Simulation summary

## TiNi2Ru (space group P4/mmm)
r²SCAN results
magnetisation: 0.29 T
spin polarisation at Fermi level: -30 %